Calculated properties

At the HSE06 ΔSCF on r2SCAN+rVV10 geometries level, an F atom (bonded to B; accepting an H bond from N, accepting an H bond from O) of intact adsorbed BF3 on aminated m-HfO₂(001) surface with bridging NH₂ and bridging OH coverages of 3.8 and 3.8 nm⁻², respectively (0.95 nm⁻² coverage) (remark: not checked against measurements; the surface is metastable, as it has a lower form) shows a chemical shift ΔEb of the fluorine 1s binding energy relative to fluorine bonded to boron in BF₃ vapour of -4.18 eV.
At the PBEsol level, a Ruddlesden-Popper Sr₅Ti₄O₁₃ supercell (2 f.u.) in which Zr replaces 1 of the Ti atoms (P1, zero stress) (remark: not checked against measurements) shows a lowest zone-centre optical mode frequency (44-atom cell, LO–TO splitting neglected) of 31 cm⁻¹ and a highest optic-mode wavenumber at the Brillouin-zone centre (cell of 44 atoms, LO–TO splitting omitted) of 816 cm⁻¹.
At the r2SCAN-D4/SMD//B3LYP-D4 level, the aqueous cleavage of the Ti-O bond of TiF3-OSi(OH)3 (a cluster model of a silicate of Ti) by F⁻ (3 further explicit waters, etchant at 1 mol/L, an alternative to the lowest path found, a path on which the metal first binds the new group) (remark: this method missed its lab check; the vibrations don't confirm a saddle; the metal has fewer neighbors than in many solids, so may react far more easily than its film; the metal may hold too few waters; ωB97M-V's barriers on metals are below measured ones; forms with a further bridge, which can be much lower, were left out) shows a free energy of activation ΔG_act (25 °C, max. rise from reactants or any prior minimum) of 47.3 kJ mol⁻¹.
At the r2SCAN level, HfO₂:(Sc,Mo) in the polar Pca2₁ phase, on 12.5% and 6.25% of cation sites respectively (0 GPa, one Hf₂₆Sc₄Mo₂O₆₄ quasirandom supercell, spatially uniform +P to −P switching, cross-plane oxygen motion through Pbcm) (remark: the same calculation in r2SCAN+rVV10 missed its lab check; real films switch at far lower fields) shows an Ec (intrinsic, max. path slope, forward) of 19.5 MV/cm and an Ec (intrinsic, max. path slope, backward) of 19.4 MV/cm.